crystal & space group & case & theory & result \\
\hline
LaNiSi & I4$_1$md & - & r2SCAN & modulus of rigidity 34 GPa; Young's modulus 91 GPa \\
Ir3Si2 & P-3m1 & (11-20) surface & r2SCAN & surface energy σ 2.33 J/m^2 \\
KLa2AuTe6 & P4/nmm & - & r2SCAN & net spin moment 0.00 Bohr magnetons per atom \\
SiP$_2$O$_7$NH$_3$ & P3 & - & r2SCAN+rVV10 & V/N 9.5 Å³/atom \\
Mg$_5$Sn$_2$ & Ibam & - & r2SCAN & mass per unit volume 3.69 g/cm3; decomposition energy (negative if stable) 85 meV/atom; E$_{coh}$ 2.29 eV/atom; DOS at the Fermi level 0.36 per eV per atom \\
Ni$_2$Zr$_7$O$_{16}$ & I4$_1$/amd & - & r2SCAN+U & mass per unit volume 6.22 g/cm3; decomposition energy (negative if stable) 164 meV/atom \\
Sc$_6$B$_8$NF & P3m1 & - & r2SCAN & decomposition energy (negative if stable) 35 meV/atom; DOS at the Fermi level 0.25 per eV per atom \\
Ni(NO3)2 & P21/c & (110) surface & r2SCAN+U & surface energy σ 0.33 J/m^2 \\